GdO6Ti2Tl (space group Pmc2_1, #26)
functional: DFT (r2SCAN)
volume: 12.1 Å3/atom